Calculated properties

Formula & Space group & Case & Theory & Remark & Formation energy from the elements [eV per atom] & lab value \\
\hline
nisbite (NiSb2) & - & - & PBE & doubtful: it includes the strain energy of another functional's geometry & -0.18 & formation enthalpy = -74.1 kJ/mol (ε) \\
InSbSTe2 & R3m, #160 & nanosheet, 1 monolayer & PBE+D3(BJ) & - & -0.14 & - \\
Hf2TiGeO8 & P2, #3 & - & PBEsol & - & -3.01 & - \\
CsAuO & I4/mmm, #139 & - & SevenNet-l3i5 (machine-learned potential) & - & -0.85 & - \\
GaAl2P3 & P3m1, #156 & - & PBE & doubtful: it includes the strain energy of another functional's geometry & -0.55 & - \\
Fe4Pt5Ni7 & Cmm2, #35 & - & PET-OMat-S (machine-learned potential) & - & -0.17 & - \\
SnZnSe2 & R3m & - & SevenNet-l3i5+D3(BJ) (machine-learned potential) & - & -0.38 & - \\
GaInAsBi & R3m, #160 & - & PET-MAD-S 1.6 (machine-learned potential) & - & -0.21 & - \\
ordered MoTa0.5Nb0.5O4 & Cmm2, #35 & - & LDA & - & -2.68 & - \\
ordered W0.5Mo0.5Te2 & Pmn2_1, #31 & nanosheet, 1 monolayer & r2SCAN & doubtful: it includes the strain energy of another functional's geometry & -0.18 & - \\
AgSe3 & Im-3m, #229 & - & r2SCAN & - & 0.06 & - \\
sapphire (Al2O3) & - & - & r2SCAN+D4 & doubtful: it includes the strain energy of another functional's geometry & -3.43 & formation enthalpy = -1675.7 kJ/mol (corundum, single crystal, 298.15 K, combustion calorimetry) \\